Compound  Space group  Functional  Computed band-gap energy [eV]
CdAlBiTe  R3m, no. 160  HSE  0.56